tetragonal Bi1 In1 in P4/nmm, No. 129, +1.5% equibiaxial strain in (100) by MACE-MPA-0 (machine-learned potential) → lowest q = 0 optical phonon frequency ν_opt (minus sign if imaginary) 32.83 1/cm
monoclinic Cu3 O1 P1 Se3 in Cm, No. 8 by SevenNet-0 (machine-learned potential) → lowest q = 0 optical phonon frequency ν_opt (minus sign if imaginary) 41.28 1/cm
rhombohedral Cu6 Ta7 in R-3m, No. 166 by EAM (force field) → lowest q = 0 optical phonon frequency ν_opt (minus sign if imaginary) 21.17 1/cm
LuAu2 in P6/mmm, +2.4% uniaxial strain along [0001] by r2SCAN → lowest q = 0 optical phonon frequency ν_opt (minus sign if imaginary) 45.73 1/cm
Ru2PtAl3 in Cmmm by PBEsol → lowest q = 0 optical phonon frequency ν_opt (minus sign if imaginary) 111.7 1/cm
NbPtS4 in P2/m by GFN1-xTB (tight binding) (remark: doubtful: it relaxed to a cell whose proportions differ from the given one's by over 8%) → lowest q = 0 optical phonon frequency ν_opt (minus sign if imaginary) -132.8 1/cm
monoclinic C16H6N4O4 in P21, No. 4, P = 4.5 GPa by rVV10 (remark: doubtful: the cell isn't fully relaxed) → lowest q = 0 optical phonon frequency ν_opt (minus sign if imaginary) 43.12 1/cm
cubic Co1 Pb1 Rh1 Ti1 in F-43m, No. 216 by SevenNet-0 (machine-learned potential) (remark: not the ground state) → lowest q = 0 optical phonon frequency ν_opt (minus sign if imaginary) 70.80 1/cm
trigonal P2 Ru2 Ta1 in P-3m1, No. 164 by PBEsol → lowest q = 0 optical phonon frequency ν_opt (minus sign if imaginary) 122.6 1/cm
LuInH4F2 in I4/mmm by SevenNet-l3i5 (machine-learned potential) → lowest q = 0 optical phonon frequency ν_opt (minus sign if imaginary) -116.0 1/cm
HfV2N in Cmc21 by MACE-MPA-0 (machine-learned potential) → lowest q = 0 optical phonon frequency ν_opt (minus sign if imaginary) 78.39 1/cm
trigonal Hg1 Se1 Te1 Zn1 in P3m1, No. 156 by SevenNet-0 (machine-learned potential) → lowest q = 0 optical phonon frequency ν_opt (minus sign if imaginary) 19.91 1/cm
hcp Cd, P = 3 GPa by PBEsol → lowest q = 0 optical phonon frequency ν_opt (minus sign if imaginary) 48.11 1/cm
tetragonal Nb7 Ti1 in I4/mmm, No. 139 by HSE06 → lowest q = 0 optical phonon frequency ν_opt (minus sign if imaginary) 102.7 1/cm
monoclinic Al5 Hf1 N6 in C2/m, No. 12 by PET-OMat-S (machine-learned potential) → lowest q = 0 optical phonon frequency ν_opt (minus sign if imaginary) 172.6 1/cm
InSc2Al4N7 in R3m by PET-MAD-S 1.6 (machine-learned potential) → lowest q = 0 optical phonon frequency ν_opt (minus sign if imaginary) 53.20 1/cm